r2SCAN+rVV10 predicts that AlSAt in #29 has a number of electrons in occupied 3p states per Al atom of 1.6, a number of electrons in occupied 3p states per S atom of 4.7, a band center ε_3p − E_VBM of occupied S states of -3.78 eV, a number of electrons in occupied 6p states per At atom of 5.2 and a band center ε_6p − E_VBM of occupied At states of -1.37 eV.